Calculated properties

When HSO3F (P2_12_12_1, no. 19) is calculated with r2SCAN+rVV10 and r2SCAN, the elastic constant (C44) is 12.6 GPa, the elastic constant (C55) is 7.7 GPa and the elastic constant (C66) is 7.3 GPa.
We ran r2SCAN on La3CoAlS7 (P63) and found that its percent change of axes for 1 percent of volume (a) is 0.22 and its percent change of axes for 1 percent of volume (c) is 0.55.
We ran r2SCAN on YScS3 (Pnma) (at 600 K) and found that its lattice thermal conductivity within one 100 nm grain (a) is 1.2 W/(m K), its lattice thermal conductivity within one 100 nm grain (b) is 1.2 W/(m K) and its lattice thermal conductivity within one 100 nm grain (c) is 1.1 W/(m K).
We ran r2SCAN on BaSrV4N8 (P-31m, no. 162) (at a temperature of 300 K) and found that its lattice thermal conductivity is 5.6 W/(m K), its isotopically pure lattice thermal conductivity is 5.6 W/(m K), its lattice thermal conductivity in 100 nm grains is 3.8 W/(m K), its lattice thermal diffusivity is 2.7 mm²/s, its isochoric heat capacity is 2.04 MJ/(m³ K) and its heat capacity weighted anharmonic linewidth percent of frequency is 1.3.
When p-type carriers in Ba2MgS3 (Pnma, no. 62) is calculated with r2SCAN + SOC, the highest power factor over relaxation time (300 K) is 5.7 ×10¹⁰ W/(m K² s), the highest power factor over relaxation time (600 K) is 12 ×10¹⁰ W/(m K² s) and the highest power factor over relaxation time (900 K) is 16 ×10¹⁰ W/(m K² s).
When Ni2Ga2Al (P-3m1, no. 164) is calculated with r2SCAN, the plasma energy (a) is 5.8 eV and the plasma energy (c) is 5.1 eV.
When n-type conduction in RuSbAs (Pmn2_1, no. 31) is calculated with r2SCAN + SOC (remark: The undoped crystal's own electrons and holes change the coefficient by 10 μV/K or more up to 10¹⁹ per cm³ at 600 K and up to 10²⁰ at 900 K, and the second set's often at heavier doping and lower temperature too. Those values, of which some even have their sign reversed, hang on the gap, and on giving electrons and holes the same relaxation time. r2SCAN usually makes a gap too narrow. HSE06 gives these bands a gap of 0.72 eV), the Seebeck coefficient at 900 K (doping 1e+18 per cm³) is 25 μV/K, the Seebeck coefficient at 900 K (doping 1e+19 per cm³) is -27 μV/K, the Seebeck coefficient at 900 K (doping 1e+20 per cm³) is -238 μV/K and the Seebeck coefficient at 900 K (doping 1e+21 per cm³) is -141 μV/K.
When SrAl2SiO3N2 (P212121) (at 600 K) is calculated with r2SCAN, the lattice thermal conductivity within one 100 nm grain (a) is 2.0 W/(m K), the lattice thermal conductivity within one 100 nm grain (b) is 2.1 W/(m K) and the lattice thermal conductivity within one 100 nm grain (c) is 1.7 W/(m K).
We ran r2SCAN+U on BaCrP2O7 (P-1, no. 2) and found that its mean on site force constant (Ba) is 92 N/m, its mean on site force constant (Cr) is 211 N/m, its mean on site force constant (P) is 1011 N/m and its mean on site force constant (O) is 350 N/m.
When Zr3GeO8 (I-42m, no. 121) is calculated with r2SCAN, the highest mode slope is 3.2 cm-1/GPa, the highest mode Gruneisen parameter is 0.92, the least Gruneisen parameter of modes from 50 cm-1 is -0.07 and the bulk modulus is 217 GPa.
We ran r2SCAN on Ca2MgMoO6 (P21/c) (at 600 K) and found that its lattice thermal conductivity is 2.8 W/(m K), its isotopically pure lattice thermal conductivity is 2.8 W/(m K), its lattice thermal conductivity in 100 nm grains is 2.4 W/(m K), its lattice thermal diffusivity is 0.83 mm²/s, its isochoric heat capacity is 3.35 MJ/(m³ K) and its heat capacity weighted anharmonic linewidth percent of frequency is 5.4.
We ran r2SCAN + SOC on p-type carriers in Ag2HgSnSe3S (Cm, no. 8) (remark: The undoped crystal's own electrons and holes change the coefficient by 10 μV/K or more up to 10¹⁸ per cm³ at 300 K, up to 10¹⁹ at 600 K and up to 10²⁰ at 900 K, and the second set's often at heavier doping and lower temperature too. Those values, of which some even have their sign reversed, hang on the gap, and on giving electrons and holes the same relaxation time. r2SCAN usually makes a gap too narrow. HSE06 gives these bands a gap of 0.57 eV) and found that its highest power factor over relaxation time (with a coefficient of at least 100 microvolt per K, 300 K) is 13 ×10¹⁰ W/(m K² s).
When AsTeSe (C2/m, no. 12) is calculated with r2SCAN + SOC (remark: The undoped crystal's own electrons and holes change the coefficient by 10 μV/K or more up to 10¹⁹ per cm³ at 600 K and up to 10¹⁹ at 900 K, and the second set's often at heavier doping and lower temperature too. Those values hang on the gap, and on giving electrons and holes the same relaxation time. r2SCAN usually makes a gap too narrow. HSE06 gives these bands a gap of 0.43 eV), the undoped conductivity over relaxation time (third, 300 K) is 0.013 ×10¹⁸ per Ω m s, the undoped conductivity over relaxation time (third, 600 K) is 0.35 ×10¹⁸ per Ω m s and the undoped conductivity over relaxation time (third, 900 K) is 1.6 ×10¹⁸ per Ω m s.
When YIrGe2 (Immm, no. 71) is calculated with r2SCAN + SOC (remark: The undoped crystal's own electrons and holes change the coefficient by 10 μV/K or more up to 10²¹ per cm³ at 300 K, up to 10²¹ at 600 K and up to 10²¹ at 900 K, and the second set's often at heavier doping and lower temperature too. Those values, of which some even have their sign reversed, hang on the overlap, and on giving electrons and holes the same relaxation time. HSE06 gives these bands no gap), the undoped conductivity over relaxation time (c, 300 K) is 95 ×10¹⁸ per Ω m s, the undoped conductivity over relaxation time (c, 600 K) is 94 ×10¹⁸ per Ω m s and the undoped conductivity over relaxation time (c, 900 K) is 92 ×10¹⁸ per Ω m s.
We ran r2SCAN+rVV10 and r2SCAN on Ca6S5 (C2/m, no. 12) and found that its mean longitudinal polar phonon is 39 meV.
When Ga2SiTe (I-42d) is calculated with r2SCAN and r2SCAN+rVV10, the static dielectric constant is 14.5.